Co substituting for W in free-standing monolayer 2H-WS<sub>2</sub> / HSE06 (remark: such sites, shapes and spins missed their lab check) / net spin moment (charge +1): 2 μB / distance from the Co atom to its nearest neighbour, S (charge +1): 2.42 Å / Bader charge of the Co atom (charge +1): 0.85 e / net spin moment (charge 0): 3 μB / distance from the Co atom to its nearest neighbour, S (charge 0): 2.39 Å / Bader charge of the Co atom (charge 0): 0.88 e